MoWC$_2$ (space group Pmm2, orthorhombic) by WC => density of states within about 0.4 eV of the Fermi level 0.192 states/eV per atom
WNb (space group Pm, monoclinic) by revPBE => density of states within about 0.4 eV of the Fermi level 0.678 states/eV per atom
In3GaAl2As2Sb4 (space group C2) by DFT (PBEsol) => density of states within about 0.4 eV of the Fermi level 0.382 states/eV per atom
MoSi$_4$C$_5$ (space group P3m1, trigonal), neutral Si-site vacancy (site 1 of 4), 40-site supercell by DFT (PBE) (remark: doubtful: the average over energy may be far from the value at the Fermi level itself, and can even change the other way) => density of states within about 0.4 eV of the Fermi level 0.218 states/eV per atom